| Compound | Case | Theory | Remark | Thermal conductivity (lattice part, 200 K) [W/mK] | Thermal conductivity (lattice part, 400 K) [W/mK] | Thermal conductivity (lattice part, 600 K) [W/mK] |
|---|---|---|---|---|---|---|
| 4H-silicon carbide | interstitial Ni atom, 4H polytype, neutral, 1e20 defects/cm³, averaged over directions | r²SCAN + T-matrix and Boltzmann transport | this method missed its lab check | 315 | 144 | 97.2 |